At the DFT (r2SCAN) level, an O atom (bonded to 1 In and 2 Ga; 3.27 Å from the defect) at an O vacancy holding two H (charge 0; as two H on metals; the missing O was bonded to 3 Ga; nearest metals Ga at 1.9 Å, Ga at 2.3 Å, Ga at 2.4 Å, Ga at 2.9 Å and Ga at 3.0 Å) in amorphous In-Ga-O with In:Ga = 1:2 (remark: such values missed their lab check; a learned potential made the glass) shows a nuclear quadrupole coupling constant C_Q of ¹⁷O of -5.03 MHz and an EFG asymmetry parameter η of 0.66.

At the LAK on r²SCAN geometries level, an O atom (bonded to 3 Ga at 1.85 to 1.89 Å) (the lower in coupling of 2 such) in amorphous Ga2O3 (defect-free, quenched sample 8) (remark: such values missed their lab check; a learned potential made the glass) shows a nuclear quadrupole coupling constant C_Q of ¹⁷O of 5.92 MHz.

According to DFT (r2SCAN), an O atom (bonded to 1 Ga and 2 Zn; 2.95 Å from the defect) at an O vacancy (charge 0; the missing O was bonded to 2 Ga and 1 Zn; nearest metals Ga at 1.2 Å, Ga at 1.5 Å, Zn at 2.7 Å, Ga at 3.5 Å and Zn at 3.6 Å) in amorphous Ga-Zn oxide (Ga:Zn = 2:1) (remark: such values missed their lab check; a learned potential made the glass; includes a lasting rearrangement of the glass) has a nuclear quadrupole coupling constant C_Q of ¹⁷O of 4.60 MHz and an EFG asymmetry parameter η of 0.80.

At the LAK on r²SCAN geometries level, an O atom (bonded to 3 In and 1 Zn at 1.94 to 2.28 Å) in amorphous In-Zn-O with In:Zn = 1:2 (defect-free, quenched sample 5) (remark: such values missed their lab check; a learned potential made the glass) shows a nuclear quadrupole coupling constant C_Q of ¹⁷O of -2.83 MHz.

At the LAK on r²SCAN geometries level, an O atom (bonded to 3 In and 1 Zn; 3.28 Å from the defect) at two interstitial H from a split H2 (charge 0; as one H on metal and a hydroxyl; the metals nearest to either H are Zn at 1.8 Å, In at 2.0 Å, Zn at 2.5 Å, In at 2.6 Å and In at 2.6 Å) in amorphous In-Zn oxide (In:Zn = 2:1) (remark: such values missed their lab check; a learned potential made the glass) shows a nuclear quadrupole coupling constant C_Q of ¹⁷O of -1.69 MHz.

At the LAK on r²SCAN geometries level, an O atom (bonded to 2 In and 1 Ga at 1.84 to 2.14 Å) in amorphous In-Ga-O with In:Ga = 3:1 (defect-free, quenched sample 6) (remark: such values missed their lab check; a learned potential made the glass) shows a nuclear quadrupole coupling constant C_Q of ¹⁷O of 4.29 MHz.

According to DFT (r2SCAN), an O atom (bonded to 1 In and 2 Ga; 3.36 Å from the defect) at interstitial H (charge +1; as a hydroxyl; nearest metals Ga at 2.5 Å, In at 2.7 Å, In at 2.7 Å, Ga at 2.8 Å and In at 3.1 Å) in amorphous In-Ga-O with In:Ga = 1:1 (remark: such values missed their lab check; a learned potential made the glass) has a nuclear quadrupole coupling constant C_Q of ¹⁷O of 4.83 MHz and an EFG asymmetry parameter η of 0.50.

At the DFT (r2SCAN) level, an O atom (bonded to 2 In and 1 Ga; 2.91 Å from the defect) at interstitial H (charge -1; as H on metal; nearest metals In at 1.8 Å, In at 2.3 Å, Ga at 2.5 Å, In at 3.2 Å and Ga at 3.5 Å) in amorphous In-Ga-O with In:Ga = 2:1 (remark: such values missed their lab check; a learned potential made the glass; usually not the lowest form at this charge; the sign means little, as η is near 1) shows a nuclear quadrupole coupling constant C_Q of ¹⁷O of -6.10 MHz and an EFG asymmetry parameter η of 0.90.

According to HSE06 on r²SCAN geometries, an O atom (bonded to 3 In; 3.65 Å from the defect) at an O vacancy with one H 2.9 Å away (charge -1; as H on metal; the missing O was bonded to 1 In and 2 Ga; the metals nearest to the vacant site are Ga at 1.4 Å, Ga at 1.6 Å, In at 2.2 Å, Ga at 2.8 Å and Ga at 3.5 Å) in non-crystalline In–Ga–Zn oxide with [In]:[Ga]:[Zn] = 2:3:1 (remark: such values missed their lab check; a learned potential made the glass; metals trap two of the electrons, and in HSE06 such forms are almost never as stable as charge +1) has a nuclear quadrupole coupling constant C_Q of ¹⁷O of 5.91 MHz.

According to LAK on r²SCAN geometries, an O atom (bonded to 3 Ga; 3.23 Å from the defect) at an O vacancy holding one H (charge -1; as H on metal; the missing O was bonded to 3 Ga; nearest metals Ga at 1.4 Å, Ga at 1.9 Å, Ga at 2.0 Å, Ga at 3.2 Å and Ga at 3.5 Å) in amorphous In-Ga-O with In:Ga = 1:5 (remark: such values missed their lab check; a learned potential made the glass; metals trap two of the electrons, and in HSE06 such forms are almost never as stable as charge +1) has a nuclear quadrupole coupling constant C_Q of ¹⁷O of 4.36 MHz.

According to LAK on r²SCAN geometries, an O atom (bonded to 4 In; 3.20 Å from the defect) at an O vacancy (charge +2; the missing O was bonded to 4 In; nearest metals In at 2.3 Å, In at 2.5 Å, In at 2.6 Å, In at 2.9 Å and In at 3.2 Å) in amorphous In-Ga-Zn oxide (In:Ga:Zn = 3:2:1) (remark: such values missed their lab check; a learned potential made the glass) has a nuclear quadrupole coupling constant C_Q of ¹⁷O of -2.46 MHz.

At the DFT (r2SCAN) level, an O atom (bonded to 4 Zn; 3.20 Å from the defect) at an O vacancy (charge 0; the missing O was bonded to 1 Ga and 3 Zn; nearest metals Zn at 1.6 Å, Ga at 1.6 Å, Zn at 2.4 Å, Zn at 2.4 Å and Ga at 3.2 Å) in amorphous Ga-Zn-O with Ga:Zn = 1:5 (remark: such values missed their lab check; a learned potential made the glass) shows a nuclear quadrupole coupling constant C_Q of ¹⁷O of -1.95 MHz and an EFG asymmetry parameter η of 0.64.

According to DFT (r2SCAN), an O atom (bonded to 2 In, 1 Ga and 1 Zn; 3.06 Å from the defect) at an O vacancy (charge 0; the missing O was bonded to 2 In and 1 Zn; nearest metals In at 2.0 Å, Zn at 2.3 Å, In at 2.6 Å, Zn at 2.6 Å and In at 3.0 Å) in amorphous In-Ga-Zn oxide (In:Ga:Zn = 2:1:3) (remark: such values missed their lab check; a learned potential made the glass; it may ionize in a larger cell) has a nuclear quadrupole coupling constant C_Q of ¹⁷O of 2.30 MHz and an EFG asymmetry parameter η of 0.64.

At the HSE06 on r²SCAN geometries level, an O atom (bonded to 2 Ga and 1 Zn; 3.37 Å from the defect) at an O vacancy with one H 2.2 Å away (charge -1; as H on metal; the missing O was bonded to 2 Ga and 1 Zn; the metals nearest to the vacant site are Ga at 1.6 Å, Zn at 1.7 Å, Ga at 2.7 Å, Zn at 3.1 Å and Zn at 3.2 Å) in non-crystalline In–Ga–Zn oxide with [In]:[Ga]:[Zn] = 1:1:2 (remark: such values missed their lab check; a learned potential made the glass; metals trap two of the electrons, and in HSE06 such forms are almost never as stable as charge +1; includes a lasting rearrangement of the glass) shows a nuclear quadrupole coupling constant C_Q of ¹⁷O of 5.40 MHz.

According to HSE06 on r²SCAN geometries, an O atom (bonded to 1 Ga and 2 Zn; 3.47 Å from the defect) at an O vacancy (charge +2; the missing O was bonded to 1 Ga and 3 Zn; nearest metals Zn at 2.5 Å, Zn at 2.7 Å, Zn at 2.8 Å, Zn at 2.9 Å and Ga at 3.0 Å) in amorphous Ga-Zn-O with Ga:Zn = 1:2 (remark: such values missed their lab check; a learned potential made the glass; includes a lasting rearrangement of the glass) has a nuclear quadrupole coupling constant C_Q of ¹⁷O of 5.12 MHz.

According to DFT (r2SCAN), an O atom (bonded to 2 Ga and 1 Zn; 3.39 Å from the defect) at an O vacancy holding one H (charge +1; as H on metal; the missing O was bonded to 3 Ga and 1 Zn; nearest metals Ga at 1.7 Å, Ga at 2.1 Å, Ga at 2.3 Å, Zn at 2.8 Å and Ga at 3.5 Å) in amorphous Ga-Zn-O with Ga:Zn = 5:1 (remark: such values missed their lab check; a learned potential made the glass) has a nuclear quadrupole coupling constant C_Q of ¹⁷O of 5.66 MHz and an EFG asymmetry parameter η of 0.49.

According to r²SCAN with semicore states, an O atom (bonded to 3 Ga at 1.88 to 1.95 Å) in non-crystalline In–Ga–Zn oxide with [In]:[Ga]:[Zn] = 1:4:1 (defect-free, quenched sample 3) (remark: such values missed their lab check; a learned potential made the glass) has a nuclear quadrupole coupling constant C_Q of ¹⁷O of 4.50 MHz.

At the LAK on r²SCAN geometries level, an O atom (bonded to 4 In at 2.13 to 2.31 Å) in amorphous In-Zn-O with In:Zn = 5:1 (defect-free, quenched sample 5) (remark: such values missed their lab check; a learned potential made the glass) shows a nuclear quadrupole coupling constant C_Q of ¹⁷O of 3.25 MHz.

At the HSE06 on r²SCAN geometries level, an O atom (bonded to 2 In, 1 Ga and 1 Zn; 3.49 Å from the defect) at an O vacancy (charge 0; the missing O was bonded to 2 In, 1 Ga and 1 Zn; nearest metals Zn at 1.7 Å, Ga at 2.0 Å, In at 2.4 Å, In at 2.6 Å and Ga at 3.2 Å) in amorphous In-Ga-Zn oxide (In:Ga:Zn = 4:1:1) (remark: such values missed their lab check; a learned potential made the glass) shows a nuclear quadrupole coupling constant C_Q of ¹⁷O of 2.56 MHz.

According to HSE06 on r²SCAN geometries, an O atom (bonded to 1 Ga and 2 Zn; 3.34 Å from the defect) at interstitial H (charge -1; as a hydroxyl; nearest metals In at 2.5 Å, Zn at 2.7 Å, Zn at 2.7 Å, In at 3.6 Å and Ga at 3.6 Å) in amorphous InGaZnO4 of low density (4.75 g/cm³) (remark: such values missed their lab check; a learned potential made the glass; metals trap two of the electrons, and in HSE06 such forms are almost never as stable as charge +1) has a nuclear quadrupole coupling constant C_Q of ¹⁷O of -4.34 MHz.

According to LAK on r²SCAN geometries, an O atom (bonded to 3 In; 1.79 Å from the defect) at interstitial H (charge +1; as a hydroxyl; nearest metals Zn at 2.5 Å, In at 2.8 Å, In at 2.9 Å, In at 3.0 Å and In at 3.0 Å) in amorphous In-Ga-Zn oxide (In:Ga:Zn = 10:1:1) (remark: such values missed their lab check; a learned potential made the glass; the structure isn't a minimum in HSE06; includes a lasting rearrangement of the glass) has a nuclear quadrupole coupling constant C_Q of ¹⁷O of -3.69 MHz.

At the DFT (r2SCAN) level, an O atom (neighbours Zn at 2.06 Å (which has 3 O), In at 2.12 Å (5 O), In at 2.17 Å (5 O), In at 2.33 Å (6 O); 2.72 Å from the defect) at an O vacancy (charge 0; the missing O was bonded to 1 In and 3 Zn; nearest metals Zn at 1.6 Å, Zn at 1.8 Å, Zn at 1.8 Å, In at 2.6 Å and Zn at 3.1 Å) in amorphous In-Zn-O with In:Zn = 1:3 (remark: such values missed their lab check; a learned potential made the glass) shows a nuclear quadrupole coupling constant C_Q of ¹⁷O of -3.73 MHz and an EFG asymmetry parameter η of 0.42.

At the LAK on r²SCAN geometries level, an O atom (bonded to 4 Zn at 1.95 to 2.08 Å) in amorphous In-Zn-O with In:Zn = 1:5 (defect-free, quenched sample 3) (remark: such values missed their lab check; a learned potential made the glass) shows a nuclear quadrupole coupling constant C_Q of ¹⁷O of 2.43 MHz.

According to DFT (r2SCAN), an O atom (bonded to 2 Ga and 1 Zn; 3.21 Å from the defect) at an O vacancy holding one H (charge -1; as H on metal; the missing O was bonded to 2 Ga and 2 Zn; nearest metals Ga at 1.1 Å, Ga at 1.7 Å, Zn at 2.3 Å, Zn at 2.4 Å and Zn at 3.5 Å) in amorphous Ga-Zn-O with Ga:Zn = 1:1 (remark: such values missed their lab check; a learned potential made the glass; metals trap two of the electrons) has a nuclear quadrupole coupling constant C_Q of ¹⁷O of 5.62 MHz and an EFG asymmetry parameter η of 0.55.

According to LAK on r²SCAN geometries, an O atom (bonded to 1 In, 1 Ga and 1 Zn; 3.78 Å from the defect) at an O vacancy holding one H (charge +1; as H on metal; the missing O was bonded to 3 In and 1 Zn; nearest metals In at 2.2 Å, In at 2.5 Å, Zn at 2.5 Å, In at 2.5 Å and In at 3.0 Å) in non-crystalline In–Ga–Zn oxide with [In]:[Ga]:[Zn] = 1:3:6 (remark: such values missed their lab check; a learned potential made the glass) has a nuclear quadrupole coupling constant C_Q of ¹⁷O of 4.20 MHz.

At the LAK on r²SCAN geometries level, an O atom (bonded to 1 In and 2 Zn; 2.98 Å from the defect) at interstitial H (charge -1; as H on metal; nearest metals In at 1.8 Å, Zn at 1.9 Å, Ga at 2.7 Å, Zn at 2.8 Å and In at 3.6 Å) in non-crystalline In–Ga–Zn oxide with [In]:[Ga]:[Zn] = 2:1:2 (remark: such values missed their lab check; a learned potential made the glass; usually not the lowest form at this charge; includes a lasting rearrangement of the glass) shows a nuclear quadrupole coupling constant C_Q of ¹⁷O of 4.98 MHz.